Simulation summary

| compound | system | functional | length of the newly formed Sn–Si bond in the product [Å] | length of the newly formed Cl–Si bond in the product [Å] |
|---|---|---|---|---|
| Si(111)-2×2, clean, adatom-terminated | reaction SnCl4(g) → SnCl3* + Cl* (dissociative adsorption; SnCl3 goes to the Si rest atom and Cl to the Si adatom) at an adatom and the nearest rest atom (bare Si and bare Si), cell area 1.54 nm² | r2SCAN+rVV10 | 2.57 | 2.06 |